Simulation summary

Compound & Symmetry & Functional & DOS within ~0.4 eV of E$_F$ [states/eV per atom] \\
\hline
intermetallic Ti$_5$Nb$_4$ & #69 & hybrid DFT (HSE06) & 1.151 \\